Q: What does HSE03 give for glaserite-type NaK3Se2O8 in No. 164?
A: The calculated energy band gap is 5.7 eV.

Q: What does PBE give for a (010) slab of TiZrSi2 in No. 11 (3.7 Å slab)?
A: The work function Φ is 4.2 eV.